Calculated properties

Task: estimate the WC result for TaVCo (space group #46) (remark: doubtful: it includes the strain energy of another functional's geometry).
Answer: energy of mixing from Ta2Co and V2Co in the I4/mcm structure 29.04 meV/atom